Formula  Symmetry  Case  Theory  Remark  Result
Sr2OPo  P4/nmm  -  r²SCAN  -  formation energy -2.38 eV/atom
Y3Ag2Al  P-3m1  -  r²SCAN  -  formation energy -0.39 eV/atom
Nb₂Pt₉Au  P4/mmm, tetragonal  titanium-for-niobium substitution, substitution level 1/8  HSE  doubtful: it includes the strain energy of another functional's geometry  substitution energy -0.80 eV
Ni₆InSn  P-6m2, hexagonal  -  GGA-PBEsol  -  density of states within about 0.4 eV of the Fermi level 1.094 states/eV per atom